Computed values

Calculations on TiBi<sub>16</sub>Sr<sub>7</sub>O<sub>48</sub> in C2/m with HSE06 yield a formation energy of -1.3 eV per atom.
With PBEsol, we obtain for Al<sub>35</sub>SiAs<sub>36</sub> in P-3m1 a formation energy of -0.3 eV per atom.
Calculations on ordered BeSn<sub>0.5</sub>Si<sub>0.5</sub>P<sub>2</sub> in I-4 with r2SCAN yield a formation energy of -0.4 eV per atom.
With r2SCAN+rVV10, we obtain for Sr3La(CN2)2F5 in P1 a formation energy of -2.5 eV per atom.
With r2SCAN, we obtain for Zr3Tc2Al in P4/mmm a formation energy of -0.5 eV per atom.
With r2SCAN, we obtain for PdThSi in I4<sub>1</sub>md a formation energy of -1.0 eV per atom.
With HSE06+D3, we obtain for CdLaCsTe<sub>3</sub> in Cmcm a formation energy of -1.3 eV per atom.
With r2SCAN, we obtain for Ti<sub>2</sub>SrAs<sub>2</sub>O in P4/mmm a formation energy of -1.8 eV per atom.
Calculations on In<sub>3</sub>Te<sub>4</sub> in R-3m with optB86b-vdW yield a formation energy of -0.3 eV per atom.
Calculations on Ga<sub>2</sub>MgGeN<sub>4</sub> in I-42m with r2SCAN yield a formation energy of -0.7 eV per atom.
Calculations on SbAs<sub>3</sub>Te<sub>6</sub> in P2<sub>1</sub>/m with r2SCAN+rVV10 yield a formation energy of 0.0 eV per atom.
With r2SCAN, we obtain for Nb<sub>15</sub>YC<sub>8</sub> in Cm (spin polarisation off) a formation energy of -0.5 eV per atom.
Calculations on Ta<sub>4</sub>BaO<sub>6</sub> in P4/mmm with r2SCAN yield a formation energy of -2.7 eV per atom.
Calculations on PdLi<sub>2</sub>Sb in F-43m with r2SCAN+rVV10 yield a formation energy of -0.7 eV per atom.
With r2SCAN, we obtain for Zn<sub>2</sub>Ho in Imma a formation energy of -0.5 eV per atom.
With r2SCAN+rVV10, we obtain for ZnCa in Pm-3m a formation energy of -0.2 eV per atom.
With r2SCAN, we obtain for Al<sub>3</sub>BaSi in I4mm a formation energy of -0.3 eV per atom.
Calculations on alpha-Cs<sub>3</sub>Sb<sub>2</sub>Cl<sub>9</sub> in P-3m1 with r2SCAN+rVV10 yield a formation energy of -1.7 eV per atom.
Calculations on Sr<sub>2</sub>P<sub>2</sub>Se<sub>6</sub> in P2<sub>1</sub>/c with r2SCAN+rVV10 yield a formation energy of -1.1 eV per atom.
With r2SCAN+rVV10, we obtain for SnAl<sub>2</sub>O<sub>5</sub> in C2/c a formation energy of -2.4 eV per atom.
Calculations on Sc<sub>7</sub>Mg<sub>48</sub>LaLi<sub>8</sub>O<sub>64</sub> in I4/mmm with r2SCAN yield a formation energy of -3.0 eV per atom.
Calculations on BaTl<sub>2</sub>Se<sub>2</sub> in R-3m with r2SCAN+rVV10 yield a formation energy of -1.2 eV per atom.
With HSE06, we obtain for Sn<sub>2</sub>MnZnO<sub>6</sub> in R3 a formation energy of -1.7 eV per atom.
Calculations on ordered Ag<sub>2</sub>Te<sub>0.5</sub>Se<sub>2.5</sub> in I4/m with r2SCAN+rVV10 yield a formation energy of -0.1 eV per atom.
Calculations on ScAsO<sub>4</sub> in I4<sub>1</sub>/a with r2SCAN+rVV10 yield a formation energy of -2.5 eV per atom.
Calculations on MoHg<sub>8</sub>Ag<sub>16</sub>Si<sub>7</sub>O<sub>32</sub> in P2 with r2SCAN yield a formation energy of -1.2 eV per atom.
Calculations on In<sub>5</sub>KS<sub>7</sub> in P2<sub>1</sub>/m with r2SCAN yield a formation energy of -0.9 eV per atom.
Calculations on InCu<sub>5</sub>Sc<sub>12</sub> in Immm with r2SCAN yield a formation energy of -0.2 eV per atom.
With r2SCAN+rVV10, we obtain for LaTe<sub>3</sub> in Cmcm (spin polarisation off) a formation energy of -1.3 eV per atom.
Calculations on Ge4SiSe6 in Cc with r2SCAN+rVV10 yield a formation energy of -0.2 eV per atom.
With r2SCAN, we obtain for Ga<sub>5</sub>Mn<sub>2</sub>Sc in I4/mmm a formation energy of -0.4 eV per atom.
Calculations on In<sub>8</sub>Se in I4/mmm with r2SCAN+rVV10 yield a formation energy of -0.1 eV per atom.